DFT results

## GeBiSbTe4, 2D sheet, bilayer, parallel stacking, Te over Te
rev-vdW-DF2 results
unit cell dimension a: 4.274 Å
average nearest-neighbor distance: 3.002 Å
thickness between the outermost atoms: 26.32 Å
centre-to-centre interlayer spacing: 15.10 Å

## ZrSnSe2S2 (P2/m), 2/2 superlattice
DFT (LDA) results
ΔHf: -0.99 eV/atom

## MnCdPI (P3m1)
DFT-PBEsol results
remark: doubtful: it includes the strain energy of another functional's geometry
ΔHf: -0.09 eV/atom

## TaWS4 (P-6m2)
r2SCAN+rVV10 results
cell volume per atom: 18.8 Å³ per atom

## PbCl2, 2D sheet, two stacked monolayers, same orientation, chlorine above deeper-lying chlorine
DFT (LDA) results
IP: 7.12 eV

## CoCuAs4 (P-1)
SCAN results
calculated bandgap: 0.00 eV

## SnGeSi2O8 (Pm), 1/1 superlattice
MACE-MPA-0+D3(BJ) (machine-learned potential) results
cell volume per atom: 9.4 Å³ per atom

## TaS2, sheet
DFT (r2SCAN) results
density of electronic states g(E) within roughly 0.2 eV on either side of the Fermi level: 0.724 states/eV per atom